DFT results

[GGA-PBEsol] an α-In2Se3-type monolayer of Ga2SeTe2 (Se-Ga-Te-Ga-Te from the bottom), the polar form is the one with its fourfold metal below, in a form that is polar, but stacked as AbBaC, on the polar form's lattice (remark: not checked against measurements; rough, as the gap is nearly or fully closed; the gap closes away from the polar form, so it's sensitive to the k-mesh): energy relative to the polar phase = 3.96 meV per 5-atom cell